Calculated properties

* BC on the Si-terminated (10-12) surface of NbSi2: optB88-vdW//rev-vdW-DF2 (remark: the same calculation in rev-vdW-DF2 missed its lab check) formation energy (against BH3(g), CH4(g) and H2(g)) 0.31 eV
* baddeleyite-type HfO2, molybdenum dopant on a hafnium site, overall spin moment 0 μB when the defect charge is +2, 1 μB when it is +1: r2SCAN (remark: such energies were too low in their lab check) vertical emission energy if radiative (electron capture at charge +2) 2.29 eV, vertical photoionization energy (electron release from charge +1) 3.96 eV
* 10-cation-layer free-standing (0001) slab of hexagonal wurtzite GaN (P63mc), 2×2 in-plane cell, positive termination decorated with F⁻ and negative termination with H⁺, 3 of each per 35 Å²: r²SCAN+rVV10 (remark: not checked against measurements) polar displacement in the film's middle as a share of the bulk's (along the bulk's direction) 101 %, polar displacement of the cations relative to the anions in the film's middle (in-plane magnitude) 0.000 Å, polar displacement of the cations relative to the anions in the film's middle (toward the positive face) 0.647 Å
* 4H-CSi (space group P63mc, #186), nitrogen-oxygen pair (N_{C}–O_{i}), 4H polytype, charge 0, spin 1/2, on the quasi-cubic site of C, about Cs symmetry, nucleus: C with 4 Si at 1.88 to 1.91 Å, 3.51 Å from the atom with the most spin, mean of 2 alike: HSE06 (remark: this charge is never the stable one) isotropic ¹³C hyperfine coupling a 18.1 MHz, axial ¹³C hyperfine coupling b (A∥ = a + 2b) 0.26 MHz, net spin on the atom (in its Voronoi cell) 0.004 electrons, net s spin on the atom (in its PAW sphere) 0.003 electrons
* dipolar dissociation (DD) channel e⁻ + AlH(NCO) → H⁻ + [Al(NCO)]⁺ + e⁻ (gas phase): CCSD(T)//ωB97X-D3(BJ) (remark: not checked against measurements) thermochemical threshold energy at 0 K 9.96 eV
* Al vacancy on Al/Cu-terminated D513 Cu2Al3(11-20), bulk-terminated surface: PBEsol (remark: not checked against measurements; this ideal face wouldn't be stable in equilibrium) effective formation energy (against the bulk, stoichiometric crystal at 300 °C) 0.85 eV
* amorphous In-Ga-Zn oxide (In:Ga:Zn = 1:1:2), Ga atom (bonded to 4 O at 1.81 to 1.87 Å), defect-free, quenched sample 1: HSE06 on r²SCAN geometries (remark: such values missed their lab check; a learned potential made the glass) quadrupole coupling C_Q of ⁷¹Ga -10.8 MHz
* gas-phase EI fragmentation Ni(OAc)2 + e⁻ → [OAc]⁺ (rearrangement ion) + Ni(OAc) + 2e⁻: PBE0-D3(BJ)//ωB97X-D3(BJ) (remark: not checked against measurements; a ground state's spin is unsure) thermochemical threshold energy at 0 K 11.96 eV
* tetragonal BaTiO3(001) thin film (space group P4mm) with platinum (001) top and bottom electrodes shorted together, 21 cation planes thick, ending in TiO2, fcc Pt strained to fit the film, abrupt single-domain model: LDA on r²SCAN+rVV10 geometries (remark: not checked against measurements; carriers spilled into the film in r2SCAN+rVV10, so barriers and fields reflect a pinned band edge, not the interface) out-of-plane electric field in the film (negative if it opposes the polarization) -1.2 MV/cm
* an O vacancy with added H near the interface of amorphous Al2O3 on amorphous InGaZn4O7, 0.1 Å into the amorphous Al2O3 from interface 1: HSE06 (remark: one site in one model; not checked against measurements) binding energy (positive if bound) relative to a free H atom (charge +1 before and after) 3.48 eV
* α-cristobalite SiO2(101) with 4.9 single silanols per nm², band of the twist of SiH2 bonded to two O (one mode per cell) at the reacting site after the step O-SiH2I* + H2O → O-SiH2(OH)* + HI (earlier: SiH2I2 binds at O-H and loses I as HI), 1.6 nm² cell: r²SCAN+rVV10 (remark: such values missed their lab check in r2SCAN+rVV10; the product may have lower forms) harmonic wavenumber 781 cm-1, harmonic wavenumber with D in place of H 570 cm-1
* vacancy-compensated Mg-doped Pca2₁ Hf0.5Zr0.5O2, Mg on 3.12% of cation sites and vacancies on 1.56% of O sites, fully relaxed, single Zr16Hf15MgO63 SQS: r²SCAN+rVV10 mean static permittivity (at fixed strain) 22.9, static permittivity along the long axis a (at fixed strain) 19.8, static permittivity along b (at fixed strain) 24.2, static permittivity along the polar axis c (at fixed strain) 24.6
* an O vacancy with added H near the interface of amorphous HfO2 on amorphous InGaZnO4, 2.4 Å into the amorphous InGaZnO4 from interface 1: TASK (remark: one site in one model; shallow levels aren't counted; the passivant doesn't stay bonded at the defect; includes a wider rearrangement of the stack; its depth differs with its charge) stable charge with the Fermi level at the VBM of amorphous InGaZnO4 3 e, stable charge with the Fermi level at the CBM of amorphous InGaZnO4 1 e
* the reaction CHNH2* → NH2* + CH* on Mo(321): rev-vdW-DF2 C-N distance in the transition state (breaking bond) 1.93 Å, magnitude of the transition state's imaginary frequency (rigid slab) 461 cm-1, net Bader charge on the adsorbate in the transition state -0.94 e, zero-point correction to the forward barrier -0.10 eV
* the first transition state in the aqueous cleavage of the Ti-N bond of Ti(OH)3-NH2 (a cluster model of the oxidised surface of a nitride of Ti) by H3PO4, 3 further explicit waters, etchant at 1 mol/L, a path on which the metal first binds the new group; at this point: Ti-O forms: ωB97M-V/SMD//B3LYP-D4 Ti-N Wiberg bond order (bond to the leaving group) 0.41, intrinsic atomic orbital charge on the central Ti 1.41 e, intrinsic atomic orbital charge on the leaving N -0.79 e, Ti-O Wiberg bond order (forming bond) 0.04
* *ScI3 + *AlCl2 → *AlCl2I + *ScI2 on the mixed Al/Sc-terminated Al3Sc(111) surface: harmonic transition-state theory on RPBE//rev-vdW-DF2 (remark: the barrier may be too low, as DFT didn't follow the whole path; a lower minimum lies just before the saddle) log10 of the forward rate constant in s⁻¹ (200 °C, per site at unit coverages) 4.7, log10 of the forward rate constant in s⁻¹ (300 °C, per site at unit coverages) 6.2, log10 of the forward rate constant in s⁻¹ (400 °C, per site at unit coverages) 7.1
* dipolar dissociation (DD) channel e⁻ + GeHF2Cl → Cl⁻ + [GeHF2]⁺ + e⁻ (gas phase): B2GP-PLYP-D3(BJ)//ωB97X-D3(BJ) (remark: not checked against measurements) thermochemical threshold energy at 0 K 9.53 eV
* beta-N4Si3, phosphorus-vacancy pair (P_{Si}–Va_{Si}), charge -3, Cs symmetry, local vibrational mode: the highest of 3 found about its light atoms, mainly a stretch of N-P: r2SCAN (remark: further local modes may be missing) share of the mode's kinetic energy (on an N 1.50 Å from the defect's P) 0.79, share of the mode's kinetic energy (on the defect's P) 0.16
* clean (110) facet of W, reaction HfCp2Cl2 → Hf(C5H5)2Cl* + Cl* (HfCp2Cl2 = dichlorobis(cyclopentadienyl)hafnium) at a full inhibitor layer of acetic acid (bound by AcOH → C2H3O2* + ½ H2; 7.4 per nm²), less one molecule per cell,, lateral cell area: 1.48 nm²: r²SCAN+rVV10 (remark: not checked against measurements; a product has no bond to the surface, and might desorb; the inhibitors move aside, over an unknown barrier) reaction energy (from the separated reactants to the adsorbed products) 0.37 eV
* Sc-doped wurtzite AlN with Sc on 50% of cation sites, fully relaxed, single Al24Sc24N48 SQS: HSE06 (remark: this method missed its lab check) calculated band gap (counting any defect levels) 3.70 eV
* gaseous MoO2ClBr⁺, doublet, cation of: bromochlorodioxomolybdenum: ωB97X-D3(BJ) zero-point energy 0.239 eV, lowest harmonic wavenumber 66 cm-1, highest harmonic wavenumber 1128 cm-1
* low-k organosilicate glass (SiCOH) with a 1:3 CH3:Si ratio (Si30C10O55H30 supercell), one He atom, most favorable site in one cell, center to nearest glass atom 2.74 Å before insertion, shortest contact after insertion 2.76 Å for He–H, no thermal motion: r²SCAN+rVV10 (remark: the glass is a bond-switching model) Bader charge of He -0.01 e, largest displacement of an atom of the glass 0.04 Å, strain energy of the glass 0.00 eV
* isolated neutral He–N diatomic system, lowest electronic state obtained, classical binary collision, repulsive part of the potential only, energy in the centre-of-mass frame: scalar-relativistic CCSD(T) (remark: not checked against measurements) momentum-transfer cross section (at 100 eV) 0.573 Å², momentum-transfer cross section (at 300 eV) 0.255 Å², momentum-transfer cross section (at 1000 eV) 0.0760 Å², momentum-transfer cross section (at 3000 eV) 0.0184 Å²
* clean (0001) facet of Ru, reaction RuO4 → RuO3* + O* at a full inhibitor layer of isopropanol (bound by iPrOH → C3H7O* + ½ H2; 3.8 per nm²), 1.57 nm² surface unit cell, gas-phase pressure of 10 Pa: transition-state theory on r²SCAN+rVV10 (remark: not checked against measurements; an upper limit; the inhibitors move aside, over an unknown barrier; with estimated vibrations) log10 of the reaction probability per collision (250 °C) 0.0
* gas-phase dissociation ZnH(OtBu)⁺ → Zn(OtBu) + H⁺: ωB97M-V//ωB97X-D3(BJ) (remark: not checked against measurements) dissociation energy at 0 K 8.05 eV
* a-In-Ga-O (cation ratio In:Ga = 3:1), O atom (bonded to 1 In and 2 Ga; 2.87 Å from the defect) at interstitial H (charge +1; as a hydroxyl; nearest metals In at 2.8 Å, Ga at 2.9 Å, In at 2.9 Å, In at 3.1 Å and In at 3.1 Å): r2SCAN (remark: such values missed their lab check; a learned potential made the glass; includes a lasting rearrangement of the glass) quadrupole coupling C_Q of ¹⁷O 5.64 MHz, field-gradient asymmetry η 0.14
* Cl-covered Al(100) at a coverage of 0.8 Cl atoms/nm², starting from the clean surface, reaction Cl(g) → Cl(surface), lateral cell area of 1.27 nm²: RPBE//r²SCAN+rVV10 (remark: r2SCAN+rVV10 missed its lab check) mean reaction energy (from zero up to this coverage) -3.05 eV
* reaction Ni(CH3N(CH3)CH2CHN(CH3)CH3)* → Ni* + CH3N(CH3)CH2CHN(CH3)CH3* on Ni-terminated δ-Ni2Si(100) (axes b < a < c): harmonic transition-state theory on rev-vdW-DF2 (remark: this method missed its lab check on barriers) log10 of the forward rate constant in s⁻¹ (200 °C) 5.4, log10 of the forward rate constant in s⁻¹ (300 °C) 6.8, log10 of the forward rate constant in s⁻¹ (400 °C) 7.7, log10 of the backward rate constant in s⁻¹ (300 °C, per site at unit coverages) 7.9
* gaseous Al(iBu), name: isobutylaluminium: ωB97M-V//ωB97X-D3(BJ) vertical ionization energy 7.32 eV, adiabatic ionization energy 7.15 eV
* excess Ru atom in a SiC:H dielectric with 42% H, charge state +1, EF at midgap, averaged over the lowest-energy site of each cell: DD-PBE0 on r²SCAN geometries (remark: not checked against measurements; the glass is a bond-switching model) solution energy (against a free Ru atom) -3.11 eV
* romarchite (OSn), phosphorus interstitial, Δμi = 0 for all elements, relative to the elemental phases: rev-vdW-DF2 with HSE06 band edges (remark: an unsure finite-size correction; a lower state may be missing; not checked against measurements) formation energy with Fermi level in mid gap 2.41 eV, most stable charge with Fermi level in mid gap -1 e
* bixbyite In2O3, zinc dopant on an indium site, charge +1, spin 1, on the In site with 6 O at a mean 2.19 Å, about C2 symmetry, nucleus: In with 6 O at 2.13 to 2.29 Å, 4.79 Å from the atom with the most spin, mean of 2 alike: DD-PBE0 on HSE06 geometries (remark: a lower, rearranged state exists; the sign means little, as η is near 1) quadrupole coupling eQVzz/h of ¹¹⁵In -96.9 MHz